DFT results

| Formula | Space group | Theory | Remark | Highest zone-center phonon frequency [cm⁻¹] |
|---|---|---|---|---|
| LuCuP2Se6 | P-31c, no. 163 | PET-OMAD-S+D3(BJ) (machine-learned potential) | without LO-TO splitting | 459 |
| Fe2MnPdNi4 | P4/mmm, no. 123 | DFT (r2SCAN) | without LO-TO splitting | 305 |
| La4PtCu2Pd | Pmm2, no. 25 | PET-OMat-S (machine-learned potential) | without LO-TO splitting | 130 |
| Hf2Co2Zn | P4/mbm | PET-OMat-S (machine-learned potential) | without LO-TO splitting | 237 |
| PtBiSe | Pmn2_1, no. 31 | PET-MAD-S 1.6 (machine-learned potential) | without LO-TO splitting | 180 |
| ordered Ga0.25Al0.75Sb0.25As0.75 | P3m1, no. 156 | DFT-PBEsol | without LO-TO splitting | 366 |
| Ga2Al4P3As3 | Pm, no. 6 | MACE-MPA-0+D3(BJ) (machine-learned potential) | without LO-TO splitting | 424 |
| ZrNbN | P4/nmm, no. 129 | hybrid DFT (HSE06) | without LO-TO splitting | 544 |
| Mg2TiNbIr2Zn2 | P-4m2 | SevenNet-0 (machine-learned potential) | without LO-TO splitting | 272 |
| Cd6HgSe7 | R3m, no. 160 | Stillinger-Weber (force field) | without LO-TO splitting | 259 |
| RhCo2Pt2Al5 | P4/mmm, no. 123 | hybrid DFT (HSE06) | doubtful; without LO-TO splitting | 396 |
| SbGa3N4 | Cm, no. 8 | PET-OMat-S (machine-learned potential) | without LO-TO splitting | 792 |